DFT results

## PtSe2 in Cmcm
DFT-r2SCAN results
elastic stiffness constant C11: 200 GPa
elastic stiffness constant C12: 64.3 GPa
elastic stiffness constant C13: 30.5 GPa
elastic stiffness constant C22: 83.7 GPa
elastic stiffness constant C23: 25.4 GPa
elastic stiffness constant C33: 210 GPa

## ScHfAl2 in Cmmm
DFT-r2SCAN results
elastic stiffness constant C44: 92.7 GPa
elastic stiffness constant C55: 60.4 GPa
elastic stiffness constant C66: 101 GPa